When the (F_O–F_i) defect complex in cubic In2O3 (charge +1, spin 1/2, about C1 symmetry, nucleus: In with 6 O at 2.08 to 2.26 Å, 2.16 Å from the atom with the most spin) is calculated with DD-PBE0 on HSE06 geometries (remark: the isotropic part lacks core polarization), the ¹¹⁵In isotropic hyperfine constant is -184 MHz and the b(¹¹⁵In) (A∥ = a + 2b) is -5.44 MHz.